| Compound | System | Functional | Remark | Result |
|---|---|---|---|---|
| non-crystalline InGaZnO$_{4}$ with 6.9 surface OH groups per square nanometer | reaction C4H9S* → C4H8 + S* + H* at a full inhibitor layer of butanethiol (bound by BuSH + OH* → C4H9S* + H2O; 5.2 per nm²), 1.16 nm² of surface per supercell | transition-state theory on rev-vdW-DF2//r2SCAN+rVV10 | r2SCAN+rVV10 missed its lab check on layers' densities and losses; one patch of a glass that a learned potential made; other bonds change too; the loss may only thin the layer; the slab has a lower form; with estimated vibrations | log10 of the net turnover frequency in s⁻¹ at 150 °C, neglecting competing reactions -7.9; log10 of the net turnover frequency in s⁻¹ at 250 °C, neglecting competing reactions -3.9; log10 of the net turnover frequency in s⁻¹ at 350 °C, neglecting competing reactions -1.2; log10 of the net turnover frequency in s⁻¹ at 450 °C, neglecting competing reactions 0.8 |
| low quartz (SiO$_{2}$) | interstitial H paired with a substitutional Zr impurity at the Si site, charge 0, spin 1/2, about C1 symmetry, nucleus: O with 1 H at 0.98 Å, 1 Si at 1.67 Å and 1 Zr at 2.19 Å, 2.19 Å from the atom with the most spin | PBEsol on HSE06 geometries | this charge is never the stable one | a$_{iso}$(¹⁷O) -101 MHz; b(¹⁷O) in A∥ = a + 2b -2.03 MHz; ¹⁷O quadrupole coupling constant -6.45 MHz; atomic spin population (Voronoi partitioning) 0.070 electrons |